DFT results

[PET-MAD-S 1.6 (machine-learned potential)] AsGa5N2P2 (Cm): bulk modulus B_0 = 103 GPa